| Crystal | Symmetry | Functional | Remark | Lowest optical phonon at the zone centre (negative if imaginary) [cm⁻¹] |
|---|---|---|---|---|
| AlSc2N3 | I4/mmm, tetragonal | PBE | doubtful | 74.92 |